{"formula": "anatase (titanium dioxide)", "case": "Cu_Ti center, charge -2, spin 1/2, about C2v symmetry, nucleus: Ti with 6 O at 1.86 to 2.01 Å, 3.71 Å from the atom with the most spin, mean of 2 alike", "xc": "PBEsol on HSE06 geometries", "remark": "not checked against measurements", "e²qQ/h of ⁴⁷Ti [MHz]": -13.3}